Simulation summary

## Ba3SrMo4O16 (P1, #1), (001)-oriented surface, terminated by Sr over O, from the bulk band edges
HSE results
ionisation energy: 7.04 eV

## samarium cobaltate perovskite, (121)-oriented surface, terminated by 4 O over O, from the bulk band edges
HSE results
remark: 4f levels left out
ionisation energy: 7.56 eV

## Li5TaO5 (C2/m, #12), (110)-oriented surface, terminated by a half layer of O over Li, from the bulk band edges
HSE results
ionisation energy: 6.74 eV

## beta-zinc tetraborate, (010)-oriented surface, terminated by O over 2 B (out of B2O4), Zn, 4 O (out of B2O4) and 2 O, from the bulk band edges
r²SCAN results
ionisation energy: 6.79 eV

## Ca2CrNbO6 (P21/c), (001) surface, ending in 2 O over CrNb, from the bulk band edges
HSE results
ionisation energy: 6.27 eV

## defect chalcopyrite zinc aluminum selenide, (001)-oriented surface, terminated by a half layer of Al over 2 Se, from the bulk band edges
r²SCAN results
ionisation energy: 7.47 eV

## Sr2CaMoO6 (Pmmn, #59), (100)-oriented surface, terminated by 2 O over Sr2CaMoO2, from the bulk band edges
r²SCAN results
ionisation energy: 6.11 eV

## MgZnMnF6 (P-31c, #163), (10-11)-oriented surface, terminated by F over F, Mn and Zn, from the bulk band edges
HSE results
ionisation energy: 7.56 eV

## lithium manganese(II) phosphate (LiMnPO4) (Cmcm, #63), (011)-oriented surface, terminated by Li over 4 O, P and 2 Mn, from the bulk band edges
r2SCAN+U results
ionisation energy: 5.23 eV

## Al2TeSe4 (I4/m, #87), (100)-oriented surface, terminated by 2 Se over Al2Te, from the bulk band edges
HSE results
ionisation energy: 6.51 eV

## RbHoSe2 (R-3m, #166), (10-14)-oriented surface, terminated by Se over RbHo, from the bulk band edges
r2SCAN+rVV10 results
remark: 4f levels left out
ionisation energy: 4.76 eV

## KH2PO4 (Fdd2), (110) surface, ending in H over HO2, from the bulk band edges
r²SCAN results
ionisation energy: 7.11 eV

## BaCaO2 (Pnma, #62), (001)-oriented surface, terminated by O over Ca, from the bulk band edges
HSE results
ionisation energy: 5.85 eV

## weberite-type La3TaO7, (110)-oriented surface, terminated by a half layer of O over 3 O, from the bulk band edges
r²SCAN results
ionisation energy: 6.42 eV

## Mg3HgSe4 (Pmn21, #31), (110)-oriented surface, terminated by MgSe over MgSe and MgSe, from the bulk band edges
HSE results
ionisation energy: 6.48 eV

## Rb3Cr(OH)6 (R-3c, #167), (10-14)-oriented surface, terminated by H over Rb0.5OH2 (out of RbO2H2), Rb0.5O (out of RbO2H2), O and RbCr, from the bulk band edges
r2SCAN+U results
ionisation energy: 3.57 eV